Within PBEsol, B2 PdBe is found to have a K_0 of 195 GPa.